Calculated properties

1. chalcopyrite CdSiSb2: DFT-PBEsol (remark: doubtful: the gap is so narrow that the bands may be inverted) harmonic mean of the directional hole effective masses 0.045 m₀
2. SrCaNBr (space group P63mc): v2-sregTM (remark: doubtful) harmonic mean of the directional hole effective masses 2.974 m₀
3. sodium gold bromide (Na2AuBr) (space group Fm-3m): DFT (r2SCAN) harmonic mean of the directional hole effective masses 0.385 m₀, Hill-averaged shear modulus GH 8.65 GPa, E_Hill 23.19 GPa, second-order elastic constant C11 58.27 GPa, second-order elastic constant C12 7.16 GPa
4. LaGaIn2O6 (space group R-3): optPBE-vdW (remark: doubtful) harmonic mean of the directional hole effective masses 1.873 m₀
5. potassium lanthanum tin oxide (KLaSn2O6) (space group Imm2): BEEF-vdW harmonic mean of the directional hole effective masses 1.886 m₀
6. lanthanum lutetium oxide (LaLuO3) (space group P-6m2): DFT-PBEsol harmonic mean of the directional hole effective masses 1.743 m₀, Hill-averaged shear modulus GH 39.30 GPa, E_Hill 105.4 GPa, second-order elastic constant C11 144.0 GPa, second-order elastic constant C12 94.36 GPa
7. Zn2MgSrBa2Se6 (space group C2/m): DFT (r2SCAN) harmonic mean of the directional hole effective masses 0.618 m₀
8. GaInSTe2 (space group Cc): TASK harmonic mean of the directional hole effective masses 0.486 m₀
9. Sc2GeO5 (space group Cmc21): r2SCAN+rVV10 harmonic mean of the directional hole effective masses 1.703 m₀
10. Zn2CdAl3Bi3Te3 (space group Cm): hybrid DFT (HSE06) harmonic mean of the directional hole effective masses 0.107 m₀, energy relative to the composition-weighted average of CdAlBiTe and ZnAlBiTe in their R3m forms -1.025 meV per atom
11. ordered Mg0.4Zn0.6Se0.6S0.4 (space group Cm): DFT (r2SCAN) harmonic mean of the directional hole effective masses 0.465 m₀, highest zone-center phonon frequency of the computed cell 352.7 1/cm
12. Ca2ScAuO6 (space group Fm-3m): hybrid DFT (HSE06) (remark: doubtful) harmonic mean of the directional hole effective masses 2.142 m₀
13. silver titanium selenide (Ag2TiSe3) (space group Imm2): DFT (r2SCAN) (remark: doubtful) harmonic mean of the directional hole effective masses 0.695 m₀
14. Mg3Ge2CN6 (space group C2/m): DFT-PBEsol (remark: doubtful: it relaxed to a cell whose proportions differ from the given one's by over 8%) harmonic mean of the directional hole effective masses 0.963 m₀, highest zone-center phonon frequency of the computed cell 2007 1/cm, energy relative to the composition-weighted average of MgCN2 and MgGeN2 in their R-3m forms 357.7 meV per atom
15. barium indium oxide (BaIn2O4) (space group I41/amd): DFT (r2SCAN) (remark: doubtful) harmonic mean of the directional hole effective masses 4.255 m₀
16. gallium aluminum tungsten oxide (GaAlWO6) (space group P-31c): r2SCAN+D3(BJ) harmonic mean of the directional hole effective masses 1.305 m₀